| crystal | space group | method | result |
|---|---|---|---|
| Mn2Ni | Immm | r2SCAN, from the Fermi surface | average Drude plasma frequency 4.78 eV |
| tetragonal Cu3Zr4 | #139 | DFT (r2SCAN) | enthalpy of formation -0.12 eV/atom |